Calculated properties

Q: What does HSE06 on r2SCAN geometries give for a Zn atom (bonded to 4 O; 3.65 Å from the defect) at an O vacancy holding one H (charge -1; as H on metal; the missing O was bonded to 2 Ga and 1 Zn; nearest metals Zn at 1.4 Å, Ga at 1.4 Å, Ga at 2.0 Å, Zn at 3.4 Å and Zn at 3.7 Å) in a-InGaZnO4 (cooling rate 3 K/ps) (remark: such values missed their lab check; a learned potential made the glass; it may ionize in a larger cell; metals trap two of the electrons, and in HSE06 such forms are almost never as stable as charge +1)?
A: The quadrupole coupling C_Q of ⁶⁷Zn is 28.1 MHz.